Computed values

## ordered Cd0.2Hg0.8S [I-4m2]
MACE-MPA-0+D3(BJ) (machine-learned potential) results
atomic volume: 25.9 Å³/atom

## Ge6SeTe5 [Cm], under biaxial strain of -1% in the (001) plane
SCAN results
atomic volume: 25.9 Å³/atom

## SrPbHfTiO6 [I-4], +1% biaxial strain in the (100) plane
MACE-MPA-0 (machine-learned potential) results
atomic volume: 13.4 Å³/atom

## intermetallic TiNiAl2 [I4/mmm]
GGA-PBE results
atomic volume: 14.2 Å³/atom

## tantalum titanium nitride TaTiN2 [Imm2], lattice fixed to that of TaVN2
GGA-PBE results
nearest-neighbor distance averaged over all atoms: 2.153 Å
mean Ti-site bond distance (CN = 6): 2.159 Å

## BiLiOS [P4/nmm]
vdW-DF-cx results
conduction-band effective mass: 0.25 m₀

## HgClI [P-4m2]
PBE+D3(BJ) results
atomic volume: 33.9 Å³/atom

## cubic Laves phase ZrW2, +1.2% strain applied along the [111] axis
GGA-PBEsol results
density of states within about 0.2 eV of the Fermi energy: 0.459 states/eV per atom
strain energy: 2.008 meV per atom
uniaxial stress (tension positive): 3.098 GPa

## rock-salt hafnium mononitride
GGA-PBE results
density of states within about 0.2 eV of the Fermi energy: 0.312 states/eV per atom
mean carrier speed at the Fermi energy: 10.65 10⁵ m/s

## Sb2OSe2 [P4/nmm]
LDA results
lowest optical phonon frequency at Γ (imaginary shown as negative): -55.80 cm⁻¹

## CaFCl [P4/nmm], under biaxial strain of -0.75% in the (001) plane
r2SCAN+D3(BJ) results
remark: doubtful
hole eff. mass (directional harmonic avg.): 5.621 m₀

## EuRh6GeSi3 [P-6m2]
PBE+U results
maximum local spin moment: 6.670 μ_B